DFT results

When a surface Mo atom (bonded to 10 Mo, and to O of the adsorbate; 0.1 Å above the adsorbate-free surface's top heavy atom) beside intact adsorbed BuOH on pristine Mo(110) (coverage 0.89 per nm²) is calculated with PBEsol ΔSCF on r2SCAN+rVV10 geometries (remark: its lab check passed, but had no case like this), the Mo 3d5/2 binding energy (referenced to the Fermi level, calibrated to one measured line) is 227.90 eV and the Mo 3d5/2 binding energy shift relative to the substrate peak is 0.00 eV.